DFT-HSE06 predicts that Y4SeS7 (P1) has a shear modulus (Hill average) of 31.31 GPa, a Young's modulus (Hill average) of 82.26 GPa, an energy of mixing from YS2 and YSe2 in the C2/m structure of 12.20 meV/atom, a Poisson's ratio (Hill average) of 0.314, a longitudinal speed of sound in a polycrystal of 5.425 km/s and a transverse speed of sound in a polycrystal of 2.827 km/s.
DFT-PBEsol gives Ca replacing Ba (Ca_{Ba}) in Ba2Ag3GaAl4 (C222, orthorhombic) (1/6 substitution) a substitution energy of -0.02 eV.
DFT-PBEsol gives Br replacing O (Br_{O}) (site 2 of 5) in Li4MoO5 (P-1, triclinic) (1/20 substitution) (remark: doubtful: differences from other cells or methods may come from unequal k-meshes, smearings or other settings) a largest spin moment on one atom of 0.501 μB.
DFT-PBEsol predicts that Rh replacing In (Rh_{In}) in hexagonal InGaO3 (P63/mmc, hexagonal) (1/6 substitution) has a calculated gap between filled and empty levels of 0.288 eV.